Computed values

t-aluminium trifluoride, (101)-oriented surface; DFT-r2SCAN; CO adsorption energy with the functional used in this calculation -0.70 eV; CO bond distance in the adsorbed state 1.118 Å
K2Cu2TiS4 (P42/mcm); DFT-r2SCAN; D_calc 3.22 g cm⁻³; energy relative to the most stable decomposition products -66 meV per atom; cohesive energy E_c 4.12 eV atom⁻¹
NbTaK2O6 (R3); DFT-HSE06; cell volume per atom 15.3 Å^3/atom
Rh2FeAl (Fm-3m), (110) surface; DFT-r2SCAN; work function Φ 4.73 eV